First-principles data

Formula; System; Functional; Remark; Result
the reaction TaNI4* → TaNI3* + I* on N-terminated ε-TaN(10-11); -; harmonic transition-state theory on rev-vdW-DF2; this method missed its lab check on barriers; "log10(k_1/s⁻¹), forward step, T = 200 °C 12.2; log10(k_1/s⁻¹), forward step, T = 300 °C 12.2; log10(k_1/s⁻¹), forward step, T = 400 °C 12.2; log₁₀(k_−1/s⁻¹), reverse step, per site with θ = 1 for each reacting adsorbate, T = 300 °C 0.8"
SiF3N(CH3)2(ads) → N(CH3)2(ads) + SiF3(ads) on δ-Ni2Si(100) with Ni termination, axes b < a < c; -; harmonic transition-state theory on optB88-vdW//rev-vdW-DF2; "the same calculation in rev-vdW-DF2 missed its lab check on barriers; DFT didn't follow the whole path"; "log10(k_1/s⁻¹), forward step, T = 200 °C 2.3; log10(k_1/s⁻¹), forward step, T = 300 °C 4.1; log10(k_1/s⁻¹), forward step, T = 400 °C 5.3; log₁₀(k_−1/s⁻¹), reverse step, per site with θ = 1 for each reacting adsorbate, T = 300 °C 3.2; log10 of the reaction probability per incident gas molecule at 300 °C -4.2"
the reaction H2* + Cl* → HCl* + H* on Mo(110) precovered with 8.9 Cl per nm²; 1.12 nm² cell; harmonic transition-state theory on RPBE//rev-vdW-DF2; "the barrier may be too high, as the path starts above the reactants' lowest state; the layer rearranges into a higher form than its reference, and a lower one may exist"; "base-10 logarithm of the per-site forward rate constant in s⁻¹ at 200 °C and unit coverages 0.8; base-10 logarithm of the per-site forward rate constant in s⁻¹ at 300 °C and unit coverages 2.2; base-10 logarithm of the per-site forward rate constant in s⁻¹ at 400 °C and unit coverages 3.2"
elementary step MoO2Br2* + * → MoOBr2* + O* on tetragonal MoSi2(112) with Si termination; -; harmonic transition-state theory on RPBE//rev-vdW-DF2; -; "log10(k_1/s⁻¹), forward step, T = 200 °C 8.6; log10(k_1/s⁻¹), forward step, T = 300 °C 9.3; log10(k_1/s⁻¹), forward step, T = 400 °C 9.8; log₁₀(k_−1/s⁻¹), reverse step, per site with θ = 1 for each reacting adsorbate, T = 300 °C 5.3; log10 of the reaction probability per incident gas molecule at 300 °C 0.0"
elementary step CH3C(O)CHCCH2* → CH3CCHCCH2* + O* on the Si-terminated (011) surface of PtSi (axes b < a < c); -; harmonic transition-state theory on rev-vdW-DF2; this method missed its lab check on barriers; "log10(k_1/s⁻¹), forward step, T = 200 °C -0.8; log10(k_1/s⁻¹), forward step, T = 300 °C 1.6; log10(k_1/s⁻¹), forward step, T = 400 °C 3.2; log10 of the reaction probability per incident gas molecule at 300 °C 0.0"
the reaction Sc(CH3NCH2)(N(CH3)2)2* → Sc(N(CH3)2)2* + CH3NCH2* on Al/Sc-terminated Al3Sc(111); -; harmonic transition-state theory on RPBE//rev-vdW-DF2; -; "log10(k_1/s⁻¹), forward step, T = 200 °C 10.4; log10(k_1/s⁻¹), forward step, T = 300 °C 10.9; log10(k_1/s⁻¹), forward step, T = 400 °C 11.2; log₁₀(k_−1/s⁻¹), reverse step, per site with θ = 1 for each reacting adsorbate, T = 300 °C 10.1"
reaction cyclo[CCCHCHCHCH]* → CHCHCHCHCC* on Mo/N-terminated β-Mo2N(001); -; harmonic transition-state theory on rev-vdW-DF2; this method missed its lab check on barriers; "log10(k_1/s⁻¹), forward step, T = 200 °C -0.8; log10(k_1/s⁻¹), forward step, T = 300 °C 1.7; log10(k_1/s⁻¹), forward step, T = 400 °C 3.4; base-10 logarithm of the reverse reaction rate constant in s⁻¹ at 300 °C 4.2"
CH3C(CH3)CH3* → CH3C(CH2)CH3* + H* on Ru(0001); -; harmonic transition-state theory on r2SCAN+rVV10//rev-vdW-DF2; "the same calculation in rev-vdW-DF2 missed its lab check on barriers; the saddle is mainly another motion than the bond's breaking"; "log10(k_1/s⁻¹), forward step, T = 200 °C 9.2; log10(k_1/s⁻¹), forward step, T = 300 °C 9.9; log10(k_1/s⁻¹), forward step, T = 400 °C 10.3; log₁₀(k_−1/s⁻¹), reverse step, per site with θ = 1 for each reacting adsorbate, T = 300 °C 1.5"
step in which adsorbed CH3CC and adsorbed O react to give adsorbed CH2CC and adsorbed OH on Co(0001); -; harmonic transition-state theory on optB88-vdW//rev-vdW-DF2; the same calculation in rev-vdW-DF2 missed its lab check on barriers; "base-10 logarithm of the per-site forward rate constant in s⁻¹ at 200 °C and unit coverages -0.5; base-10 logarithm of the per-site forward rate constant in s⁻¹ at 300 °C and unit coverages 1.8; base-10 logarithm of the per-site forward rate constant in s⁻¹ at 400 °C and unit coverages 3.5; log₁₀(k_−1/s⁻¹), reverse step, per site with θ = 1 for each reacting adsorbate, T = 300 °C 6.8"
reaction SiH3SiHSiH3* → SiH3SiH* + SiH3* on Ru/Si-terminated CsCl-type RuSi(110); -; harmonic transition-state theory on r2SCAN+rVV10//rev-vdW-DF2; "the same calculation in rev-vdW-DF2 missed its lab check on barriers; a bond is so stretched that an adsorbate may be little more than its pieces; the surface itself rearranges; only an estimate, as no saddle converged"; "log10(k_1/s⁻¹), forward step, T = 200 °C 4.9; log10(k_1/s⁻¹), forward step, T = 300 °C 6.2; log10(k_1/s⁻¹), forward step, T = 400 °C 7.1; log₁₀(k_−1/s⁻¹), reverse step, per site with θ = 1 for each reacting adsorbate, T = 300 °C 5.8"
CH3CO* → CH3C* + O* on W(110); -; harmonic transition-state theory on r2SCAN+rVV10//rev-vdW-DF2; the same calculation in rev-vdW-DF2 missed its lab check on barriers; "log10(k_1/s⁻¹), forward step, T = 200 °C 11.7; log10(k_1/s⁻¹), forward step, T = 300 °C 12.0; log10(k_1/s⁻¹), forward step, T = 400 °C 12.2; log₁₀(k_−1/s⁻¹), reverse step, per site with θ = 1 for each reacting adsorbate, T = 300 °C -6.5"
N2H4(ads) → 2 NH2(ads) on Ir(211); -; harmonic transition-state theory on rev-vdW-DF2; this method missed its lab check on barriers; "log10(k_1/s⁻¹), forward step, T = 200 °C 12.2; log10(k_1/s⁻¹), forward step, T = 300 °C 12.4; log10(k_1/s⁻¹), forward step, T = 400 °C 12.6; log₁₀(k_−1/s⁻¹), reverse step, per site with θ = 1 for each reacting adsorbate, T = 300 °C -9.3; log10 of the reaction probability per incident gas molecule at 300 °C 0.0"
reaction Ti(cyclo[CCHCHCHCHCH])(C6H6)* → Ti(C6H6)* + cyclo[CCHCHCHCHCH]* on Si-terminated C54-TiSi2(111); -; harmonic transition-state theory on optB88-vdW//rev-vdW-DF2; "the same calculation in rev-vdW-DF2 missed its lab check on barriers; the saddle has no imaginary mode on a rigid slab"; "log10(k_1/s⁻¹), forward step, T = 200 °C 9.5; log10(k_1/s⁻¹), forward step, T = 300 °C 10.0; log10(k_1/s⁻¹), forward step, T = 400 °C 10.4; log₁₀(k_−1/s⁻¹), reverse step, per site with θ = 1 for each reacting adsorbate, T = 300 °C 1.6"
reaction Al(N(CH3)2)2(EtCp)* → Al(N(CH3)2)2* + (EtCp)* on Al/Ir-terminated IrAl(110); -; harmonic transition-state theory on rev-vdW-DF2; this method missed its lab check on barriers; "log10(k_1/s⁻¹), forward step, T = 200 °C 6.7; log10(k_1/s⁻¹), forward step, T = 300 °C 8.0; log10(k_1/s⁻¹), forward step, T = 400 °C 8.9; log₁₀(k_−1/s⁻¹), reverse step, per site with θ = 1 for each reacting adsorbate, T = 300 °C 2.2; log10 of the reaction probability per incident gas molecule at 300 °C 0.0"
dissociation of CH3NH2* into CH3NH* and H* on the Si-terminated TiSi(210) surface (lattice parameters b < c < a); -; harmonic transition-state theory on rev-vdW-DF2; this method missed its lab check on barriers; "log10(k_1/s⁻¹), forward step, T = 200 °C 2.3; log10(k_1/s⁻¹), forward step, T = 300 °C 4.1; log10(k_1/s⁻¹), forward step, T = 400 °C 5.4; log₁₀(k_−1/s⁻¹), reverse step, per site with θ = 1 for each reacting adsorbate, T = 300 °C 5.7; log10 of the reaction probability per incident gas molecule at 300 °C -1.0"
the reaction RhO(EtCp)* → Rh(EtCp)* + O* on Rh(211); -; harmonic transition-state theory on r2SCAN+rVV10//rev-vdW-DF2; "the same calculation in rev-vdW-DF2 missed its lab check on barriers; a bond is so stretched that an adsorbate may be little more than its pieces; the barrier may be far too high, as the path may not begin at the reactant's lowest pose; the slab's lower magnetic state isn't used"; "log10(k_1/s⁻¹), forward step, T = 200 °C 6.6; log10(k_1/s⁻¹), forward step, T = 300 °C 7.7; log10(k_1/s⁻¹), forward step, T = 400 °C 8.5"
the reaction Al(CH3)Cl* → Al(CH3)* + Cl* on Al-terminated Al3Ti(110); -; harmonic transition-state theory on r2SCAN+rVV10//rev-vdW-DF2; the same calculation in rev-vdW-DF2 missed its lab check on barriers; "log10(k_1/s⁻¹), forward step, T = 200 °C 10.1; log10(k_1/s⁻¹), forward step, T = 300 °C 10.5; log10(k_1/s⁻¹), forward step, T = 400 °C 10.9; log₁₀(k_−1/s⁻¹), reverse step, per site with θ = 1 for each reacting adsorbate, T = 300 °C 12.2"
the reaction Ru(C2H5)Cl(CO)3* + H* → RuCl(CO)3* + C2H6* on Al-terminated RuAl(100); -; harmonic transition-state theory on RPBE//rev-vdW-DF2; a much lower path may exist; "base-10 logarithm of the per-site forward rate constant in s⁻¹ at 200 °C and unit coverages -5.1; base-10 logarithm of the per-site forward rate constant in s⁻¹ at 300 °C and unit coverages -2.0; base-10 logarithm of the per-site forward rate constant in s⁻¹ at 400 °C and unit coverages 0.1; log₁₀(k_−1/s⁻¹), reverse step, per site with θ = 1 for each reacting adsorbate, T = 300 °C -11.3"
reaction NH3* + O* → NH2* + OH* on Al-terminated Al3Ta(110); -; harmonic transition-state theory on RPBE//rev-vdW-DF2; -; "base-10 logarithm of the per-site forward rate constant in s⁻¹ at 200 °C and unit coverages 8.0; base-10 logarithm of the per-site forward rate constant in s⁻¹ at 300 °C and unit coverages 8.6; base-10 logarithm of the per-site forward rate constant in s⁻¹ at 400 °C and unit coverages 9.0; log₁₀(k_−1/s⁻¹), reverse step, per site with θ = 1 for each reacting adsorbate, T = 300 °C 6.8"
I transfer to the surface, SiIOC(CH3)(CHC(CH3)(O))* → SiOC(CH3)(CHC(CH3)(O))* + I*, on Si-terminated CoSi2(111); -; harmonic transition-state theory on optB88-vdW//rev-vdW-DF2; the same calculation in rev-vdW-DF2 missed its lab check on barriers; "log10(k_1/s⁻¹), forward step, T = 200 °C 6.6; log10(k_1/s⁻¹), forward step, T = 300 °C 7.7; log10(k_1/s⁻¹), forward step, T = 400 °C 8.4; log₁₀(k_−1/s⁻¹), reverse step, per site with θ = 1 for each reacting adsorbate, T = 300 °C 7.3"
reaction Al(iPr-amd)(C2H5)* → Al(iPr-amd)* + C2H5* on Al/Ni-terminated NiAl(110); iPr-amd: N,N'-diisopropylacetamidinate; harmonic transition-state theory on rev-vdW-DF2; this method missed its lab check on barriers; "log10(k_1/s⁻¹), forward step, T = 200 °C 7.1; log10(k_1/s⁻¹), forward step, T = 300 °C 8.3; log10(k_1/s⁻¹), forward step, T = 400 °C 9.1; log₁₀(k_−1/s⁻¹), reverse step, per site with θ = 1 for each reacting adsorbate, T = 300 °C 9.5"
reaction SiC* → C* + Si* on Co/Si-terminated CoSi(100); -; harmonic transition-state theory on rev-vdW-DF2; this method missed its lab check on barriers; "log10(k_1/s⁻¹), forward step, T = 200 °C 2.6; log10(k_1/s⁻¹), forward step, T = 300 °C 4.4; log10(k_1/s⁻¹), forward step, T = 400 °C 5.6"
CH3C(CH2)OH(a) → CH3C(CH)OH(a) + H(a) on NiSi(111)-Ni/Si; -; harmonic transition-state theory on r2SCAN+rVV10//rev-vdW-DF2; the same calculation in rev-vdW-DF2 missed its lab check on barriers; "log10(k_1/s⁻¹), forward step, T = 200 °C -1.2; log10(k_1/s⁻¹), forward step, T = 300 °C 1.6; log10(k_1/s⁻¹), forward step, T = 400 °C 3.6; log₁₀(k_−1/s⁻¹), reverse step, per site with θ = 1 for each reacting adsorbate, T = 300 °C 0.0; log10 of the reaction probability per incident gas molecule at 300 °C -0.1"
decomposition Al(C2H5)I* → Al(C2H5)* + I* over Al-terminated γ-TiAl(110); -; harmonic transition-state theory on rev-vdW-DF2; this method missed its lab check on barriers; "log10(k_1/s⁻¹), forward step, T = 200 °C 12.0; log10(k_1/s⁻¹), forward step, T = 300 °C 12.0; log10(k_1/s⁻¹), forward step, T = 400 °C 12.1; log₁₀(k_−1/s⁻¹), reverse step, per site with θ = 1 for each reacting adsorbate, T = 300 °C 12.0"